Computed values

Q: What does r2SCAN+rVV10 give for a surface O atom (bonded to H and 2 Hf; 0.1 Å below the adsorbate-free surface's top heavy atom) beside reacted hexafluoroacetylacetone (enol) (split into C5HF6O2 (on Hf) and H (on O)) on fluorinated m-HfO2(001) with 7.6 bridging F/nm² (adsorbed at a surface density of 0.95 × 10¹⁴ per cm²) (remark: one of several forms of this termination; the surface is metastable, as it has a lower form; other products may be lower)?
A: The bond distance R(O–H) is 0.96 Å, the shortest O–Hf bond length is 2.03 Å and the largest bond length d(O–Hf) is 2.16 Å.

Q: What does r2SCAN+rVV10 give for a surface O atom (bonded to H and Si, and to Mg of the adsorbate; donating an H bond to N; level with the adsorbate-free surface's top heavy atom) beside intact adsorbed MgCp2 on Si3N4(0001) (β phase, OH: 6.0 nm⁻², NH: 6.0 nm⁻²) (adsorbed at a surface density of 0.67 × 10¹⁴ per cm²) (remark: the surface is metastable, as it has a lower form)?
A: The bond distance R(O–H) is 0.99 Å, the bond distance R(O–Si) is 1.66 Å, the substrate–adsorbate bond distance d(O–Mg) is 2.17 Å and the d(H···N) of the donated H-bond is 1.81 Å.

Task: estimate the r2SCAN+rVV10 result for an O atom (bonded to H and C; donating an H bond to O) of intact adsorbed CF3COOH on bare anatase TiO2(101) (coverage 0.86 per nm²).
Answer: bond distance R(O–H) 1.05 Å, bond distance R(O–C) 1.28 Å, d(H···O) of the donated H-bond 1.45 Å and vertical position with respect to the top non-H surface atom prior to adsorption 1.9 Å

Q: What does r2SCAN+rVV10 give for a surface O atom (bonded to H and Si, and to Y of the adsorbate; donating an H bond to O; 0.1 Å below the adsorbate-free surface's top heavy atom) beside the adsorbed product of the step O-H* + Y(MeCp)3 → O-Y(MeCp)2* + MeCpH on α-cristobalite SiO2(101) with 4.9 Q³ silanols/nm² (adsorbed at a surface density of 0.61 × 10¹⁴ per cm²) (remark: the product may have lower forms)?
A: The bond distance R(O–H) is 0.98 Å, the bond distance R(O–Si) is 1.67 Å, the substrate–adsorbate bond distance d(O–Y) is 2.47 Å and the d(H···O) of the donated H-bond is 2.16 Å.

Q: What does r2SCAN+rVV10 give for an O atom (bonded to H and C, and to Cu of the surface; donating an H bond to O) of intact adsorbed acetylacetone (enol) on bare Cu(100) (coverage 0.99 per nm²)?
A: The bond distance R(O–H) is 1.01 Å, the bond distance R(O–C) is 1.42 Å, the adsorbate–substrate bond distance d(O–Cu) is 2.10 Å, the d(H···O) of the donated H-bond is 1.59 Å and the vertical position with respect to the top non-H surface atom prior to adsorption is 2.1 Å.

Task: estimate the r2SCAN+rVV10 result for a surface O atom (bonded to H and Ta, and to Ta of the adsorbate; level with the adsorbate-free surface's top heavy atom) beside the adsorbed product of the step O-H* + O-Ta(NMe2)4* → (O)2Ta(NMe2)3* + HNMe2 (earlier: Ta(NMe2)5 binds at O-H and loses NMe2 as HNMe2) on amorphous Ta2O5 bearing 4.7 OH groups per square nanometer (adsorbed at a surface density of 0.79 × 10¹⁴ per cm²) (remark: one small patch, and a learned potential made the glass; the surface is metastable, as it has a lower form; the product may have lower forms).
Answer: bond distance R(O–H) 0.96 Å, bond distance R(O–Ta) 2.11 Å and substrate–adsorbate bond distance d(O–Ta) 2.25 Å